Calculated properties

| Crystal | Space group | Method | Formation energy per atom [eV per atom] |
|---|---|---|---|
| monoclinic Sc₂S₅ | C2, monoclinic | r²SCAN+rVV10 | -1.39 |
| triclinic WZn₂O₅ | P1̄, triclinic | r2SCAN meta-GGA | -1.96 |
| MgTa2N4 | I-42d | r2SCAN meta-GGA | -1.27 |
| Sr4CuO5 | Cmcm | r2SCAN meta-GGA | -2.55 |
| orthorhombic SnGe₃O₈ | Immm, orthorhombic | r2SCAN meta-GGA | -1.79 |
| CrTa7Nb8S8 | P4mm | r²SCAN+rVV10 | -0.74 |
| monoclinic Zn₂IrSb | C2/m, monoclinic | r²SCAN+rVV10 | -0.26 |
| cubic KRb₂P | F4̄3m, cubic | LAK | -0.28 |
| rhombohedral V₃TiLaBa₃O₁₂ | R3̄m, rhombohedral | r2SCAN meta-GGA | -3.17 |
| orthorhombic Mn₂BO₄ | Pnma, orthorhombic | r²SCAN+U | -2.29 |
| orthorhombic AlNiSb | Pmmn, orthorhombic | r²SCAN+rVV10 | -0.11 |
| monoclinic InSbSiSe₅ | P2₁/c, monoclinic | r²SCAN+rVV10 | -0.44 |
| monoclinic Mo₃O₅ | C2/m, monoclinic | r²SCAN+U | -1.84 |
| monoclinic RuBiLaO₅ | P2/m, monoclinic | r²SCAN+rVV10 | -2.04 |
| cubic GaIrMn₆ | Fm3̄m, cubic | r2SCAN meta-GGA | -0.23 |
| monoclinic NiBi₂SrSe₅ | C2/m, monoclinic | r2SCAN meta-GGA | -0.75 |
| rhombohedral Au₈Rb₇Cs | R3̄m, rhombohedral | r2SCAN meta-GGA | -0.27 |
| CNCl | Pmmn | HSE06+D3 | 0.35 |
| rhombohedral Rh₆CoFe₇ | R3̄, rhombohedral | r2SCAN meta-GGA | -0.22 |
| tetragonal MoVNaKO₆ | P4/nmm, tetragonal | r2SCAN meta-GGA | -2.31 |
| Ti2MoCrB8 | R3m | r2SCAN meta-GGA | -0.74 |
| orthorhombic MgYbNa₂S₃ | Pnma, orthorhombic | r2SCAN meta-GGA | -1.70 |
| triclinic VSbF₈ | P1, triclinic | r²SCAN+rVV10 | -2.77 |
| orthorhombic WAlAuO₆ | Pbcm, orthorhombic | r2SCAN meta-GGA | -1.92 |
| rhombohedral RuAg₃Cl₆ | R3̄, rhombohedral | r²SCAN+rVV10 | -0.71 |
| monoclinic MoMg₃N₄ | C2, monoclinic | r2SCAN meta-GGA | -0.91 |
| hexagonal MnGeTeO₆ | P6₃22, hexagonal | r²SCAN+U+rVV10 | -1.64 |
| trigonal MoIn₂O₃ | P3, trigonal | r2SCAN meta-GGA | -1.53 |
| Y8CoPd7Sb8 | F-43m | r²SCAN+rVV10 | -1.16 |
| monoclinic Ti₂CdSe₄ | C2/m, monoclinic | r2SCAN meta-GGA | -1.11 |
| orthorhombic InNiCu₂ | Pmmn, orthorhombic | r2SCAN meta-GGA | -0.03 |
| monoclinic VSBr | P2₁/m, monoclinic | r²SCAN+rVV10 | -1.19 |